First-principles data

substrate-free ZrO$_2$ film 8 cation layers thick, cut parallel to the (210) plane of the antipolar Pbca crystal, orientation given for a 10.1 × 5.3 × 5.1 Å bulk cell, each surface carrying 6 adsorbed H$_2$O per 74 Å² / r2SCAN+rVV10 (remark: this method missed its lab check) / surface energy per unit area (mean of both faces, relative to the crystal and free H2O at 0 K) -0.29 J m-2 / average adsorption energy E$_{ads}$ per H$_2$O molecule, referenced to the clean slab (negative if favourable) -1.663 eV